DFT results

MS2 gives a two-dimensional (2D) nanosheet of gallium monoselenide a computed band gap Eg of 2.51 eV.

WC predicts that tetragonal In5CuNi4 [P4/m] has a computed band gap Eg of 0.00 eV.